Computed values

## Zr-Co-Ni-Sn compound ZrCoNiSn (F-43m), (110) slab, d_slab = 8.8 Å
PBEsol results
surface formation energy: 1.6 J/m2